Relaxed structures from a DFT study of Cr on La's site in La2O3 (P-3m1)

They can include metastable forms and reference structures, such as a clean host or a free molecule. Learned potentials proposed many of the starting structures, and made any amorphous part.

A periodic cell (CrLa47O72, charge -2, net moment 5 μB), relaxed in HSE06:
120
Lattice="0 13.6321 0 11.8057 -6.816 0 0 -6.816 -12.254" pbc="T T T"
O 7.925 -6.839 -12.213
O 1.963 -3.038 -12.167
O 7.832 -0.034 -12.185
O 0.019 0.086 -12.219
O 4.184 -6.963 -12.145
O 11.553 -0.16 -12.139
La 5.896 -7.954 -10.752
La 9.839 -7.953 -10.756
La 0.004 -4.522 -10.785
La 3.943 -4.515 -10.795
La 5.936 -1.146 -10.757
La 1.963 5.732 -10.825
La 7.888 -4.583 -10.74
La 1.966 -1.108 -10.721
La 9.857 -1.135 -10.737
La 7.868 2.225 -10.746
La 0.009 2.267 -10.712
La 3.938 2.279 -10.722
O 1.976 -5.626 -10.169
O 7.895 -9.146 -10.122
O 11.791 -9.069 -10.053
O 5.908 -5.656 -10.073
O 9.862 -5.688 -10.055
O 7.871 -2.335 -10.1
O 3.96 -2.247 -10.07
O 5.887 1.129 -10.076
O 1.979 1.203 -10.054
O 9.845 1.159 -10.057
O 0.038 4.52 -10.06
O 3.906 4.527 -10.076
O 9.775 -7.98 -8.352
O 5.983 -1.165 -8.364
O 1.971 5.781 -8.403
O 5.915 -7.949 -8.297
O 7.878 -4.572 -8.284
O 0.008 -4.539 -8.319
O 3.942 -4.533 -8.336
O 9.845 -1.133 -8.273
O 7.872 2.248 -8.297
O 1.973 -1.093 -8.217
O 0.018 2.262 -8.205
O 3.935 2.27 -8.224
La 11.773 -9.06 -7.652
La 5.892 -5.674 -7.66
La 7.9 -2.307 -7.657
La 3.986 -2.24 -7.66
La 9.855 1.143 -7.652
La 7.853 4.511 -7.673
La 0.065 4.578 -7.659
La 3.888 4.584 -7.672
La 1.979 8.001 -7.691
La 9.847 -5.73 -7.625
La 5.906 1.083 -7.639
La 1.983 1.157 -7.551
O 1.998 3.735 -6.261
O 11.548 -6.984 -6.217
O 4.222 -0.154 -6.242
O 7.868 -6.844 -6.088
O 1.977 -3.388 -6.105
O 5.914 -3.406 -6.132
O 9.813 -3.421 -6.07
O 7.866 -0.016 -6.088
O 5.913 3.398 -6.075
O 9.814 3.391 -6.133
O 0.029 6.849 -6.129
O 3.932 6.863 -6.148
O 1.988 1.146 -4.891
La 1.957 -1.187 -4.657
La 3.992 2.33 -4.652
La 9.816 -7.971 -4.63
La 7.896 -4.557 -4.591
La 3.947 -4.524 -4.609
La 11.781 -4.528 -4.625
La 9.845 -1.153 -4.597
La 5.918 -1.135 -4.621
La 7.866 2.253 -4.596
La 1.973 5.728 -4.647
La 5.917 5.686 -4.601
La 0 9.089 -4.609
O 9.86 -5.694 -3.96
O 3.925 -2.257 -3.961
O 0.02 4.542 -3.987
O 11.799 4.538 -3.974
O 3.94 4.574 -3.976
O 1.979 8.007 -3.959
O 7.899 -2.296 -3.932
O 5.888 1.148 -3.947
O 9.842 1.122 -3.948
O 7.841 4.512 -3.934
O 5.911 7.961 -3.944
O 0.133 2.205 -2.274
O 5.949 -1.153 -2.18
O 9.879 -1.165 -2.15
O 1.9 -1.05 -2.231
O 3.833 2.309 -2.225
O 11.801 2.287 -2.183
O 1.964 5.735 -2.225
O 5.896 5.685 -2.152
O 9.806 5.661 -2.19
O 3.948 9.131 -2.178
O 7.922 -4.571 -2.142
Cr 2.349 0.926 -2.067
O 7.847 2.241 -2.148
La 9.979 -5.697 -1.537
La 7.897 -2.292 -1.517
La 3.91 -2.191 -1.54
La 5.809 1.123 -1.536
La 9.854 1.127 -1.508
La 0.091 4.453 -1.546
La 3.876 4.549 -1.525
La 7.857 4.523 -1.515
La 11.803 4.585 -1.525
La 1.975 7.987 -1.52
La 5.903 7.973 -1.508
O 1.968 10.301 -0.058
O 9.973 -3.474 -0.037
O 5.832 3.373 -0.026
O 9.832 3.366 -0.004
O 3.912 6.884 -0.016
O 5.925 10.188 -0.004
